Computed values

PBEsol run on rock-salt SnSe [Fm-3m] finished: ρ_calc = 6.271 g/cm3, nearest-neighbor distance averaged over all atoms = 2.969 Å, unit-cell parameter a = 5.938 Å, avg. NN distance at the Se site (6 neighbors) = 2.969 Å [measured: a = 6.02 Å (cF8); SnSe (Pnma): density = 6.179 g/cm³ (273 K)]
PET-OMAD-S (machine-learned potential) run on Pb2HfSnO6 [#123], under an applied pressure of 5 GPa finished: average volume per atom = 13 Å³/atom
PBEsol run on ordered PbS0.875Se0.125 [#10], +1.5% (001) biaxial strain finished: E_strained − E_unstrained = 2.849 meV atom⁻¹, average in-plane stress (σxx + σyy)/2 (tensile > 0) = 1.171 GPa
PBE+D3(BJ) run on SnZrS2Se2 [P-3m1] finished: average volume per atom = 23 Å³/atom